DFT results

## amorphous InGaZnO₄ with a low mass density of 4.75 g cm⁻³, Zn atom (bonded to 4 O; 3.59 Å from the defect) at an O vacancy (charge +2; the missing O was bonded to 2 In, 1 Ga and 1 Zn; nearest metals Ga at 2.1 Å, In at 2.2 Å, In at 2.7 Å, Zn at 2.9 Å and Ga at 3.1 Å)
r2SCAN results
remark: not checked against measurements; a learned potential made the glass; includes a lasting rearrangement of the glass; without the cell's charged background, about 0.2 eV higher per unit of positive charge; with the core hole its sign may differ
initial-state Zn 1s core-level shift (CLS) from the mean Zn binding energy in the defect-free film: 0.40 eV
ΔEB(Zn 1s, initial state) with respect to the same site in the defect-free cell: 0.03 eV